Simulation summary

InSe (space group P-3m1), (0001) surface / r2SCAN / ionization energy: 5.88 eV
NaGaO2 (space group R-3m), (10-14) surface / r²SCAN+rVV10 / ionization energy: 5.46 eV
LaAcCoAlO6 (space group F-43m), (110) surface, no spin / r2SCAN / ionization energy: 5.58 eV
GeSe2O6 (1 0 0) surface (space group Pa-3) / r²SCAN+rVV10 / ionization energy: 8.25 eV
ZrMnN2 (0 1 0) surface (space group Pnma) / r2SCAN / ionization energy: 3.59 eV
Bi8Ag7CsF32 (0 2 1) surface (space group Immm) / r2SCAN / ionization energy: 6.19 eV
nickel dioxide (1 0 0) surface (space group Fd-3m), ISPIN = 1 / r²SCAN+U / ionization energy: 6.87 eV
Ta4Sr5O15 (0001) surface (space group P-3m1) / r2SCAN / ionization energy: 5.27 eV
ordered Ga0.5Al0.5P (11-20) surface (space group R3m) / r2SCAN / ionization energy: 5.76 eV
TcCuO4 (0 1 0) surface (space group Cmcm) / r²SCAN+U+rVV10 / ionization energy: 6.42 eV
antimony trifluoride (1 0 0) surface (space group Ama2) / r²SCAN+rVV10 / ionization energy: 8.25 eV
InBiBa2Se5 (0 1 1) surface (space group Pnma) / r²SCAN+rVV10 / ionization energy: 4.94 eV
AlGaSe3 (0 1 0) surface (space group Cc) / r²SCAN+rVV10 / ionization energy: 5.83 eV
silicon monoselenide (0 1 0) surface (space group Cmcm) / r²SCAN+rVV10 / ionization energy: 4.59 eV
Bi2Na6O (1 1 1) surface (space group C2/c) / r²SCAN+rVV10 / ionization energy: 2.74 eV
Cs2Sr3Ti4O11(OH)2 (space group Fmm2), (100) surface / r²SCAN+rVV10 / ionization energy: 2.78 eV
AlSc7O12 (21-34) surface (space group R-3) / r2SCAN / ionization energy: 5.67 eV
VMoO5 (space group P4/n), (001) surface / r²SCAN+rVV10 / ionization energy: 6.55 eV
ordered W0.5Mo0.5O3 (0 1 0) surface (space group Pc) / r2SCAN / ionization energy: 8.29 eV
Mg3Te2Se (1 0 0) surface (space group Cmc21) / r²SCAN+rVV10 / ionization energy: 6.35 eV
SnInLaCaO6 (0 1 0) surface (space group Pc) / r2SCAN / ionization energy: 6.38 eV
NbTe2I2 (0 0 1) surface (space group C2/m) / r²SCAN+rVV10 / ionization energy: 5.00 eV
AlSiS3 (0001) surface (space group R-3) / r²SCAN+rVV10 / ionization energy: 6.28 eV
Cs3WAsSe3 (space group Pnma), (001) surface / r2SCAN / ionization energy: 3.60 eV